Calculated properties

compound  space group  system  functional  remark  result
B20 PtAl(001) surface  P2₁3  9.8 Å film  MEAM (force field)  -  surface formation energy 1.40 J/m2
Mg₂ZnCd₃SSe₅  P3m1  -  DFT-PBE  -  mass density 4.475 g/cm³; avg. NN distance rNN 2.580 Å; a-axis lattice constant 4.243 Å; cell length c 20.90 Å; mean interatomic distance between zinc and its 4 nearest neighbouring atoms 2.515 Å; mean interatomic distance between cadmium and its 4 nearest neighbouring atoms 2.644 Å
LiSbBr₄  R-3m  neutral missing Br atom (V_Br) (next to 3 Li), 24-atom cell, from the pure elements  PBEsol+D3(BJ)  doubtful: it includes the strain energy of another functional's geometry  ΔEf -2.11 eV
In₂PSb  R3m  -  PBE+D3(BJ)  -  mean density of states in a window of roughly ±0.4 eV centred on EF 0.081 states/eV per atom
Cd₃SSeTe(010) surface  Imm2  4.4 Å film  DFT-PBEsol  doubtful: it includes the strain energy of another functional's geometry  surface formation energy 0.27 J/m2
tungsten(IV) sulfide  -  Mo atom occupying a W lattice site (Mo_W) in a sheet, 1 in 12  HSE03  -  VBM depth below vacuum 6.07 eV
RhPtCu6  P-6m2  neutral Cu vacancy (site 2 of 2), 24-atom cell  DFT-PBE  -  mean density of states in a window of roughly ±0.4 eV centred on EF 0.619 states/eV per atom
AgO₄I(100) surface  I-42m  13.0 Å film  DFT-PBEsol  -  avg. NN distance rNN 1.893 Å; slab thickness between the outermost nuclei 12.49 Å; minimum interatomic distance 1.804 Å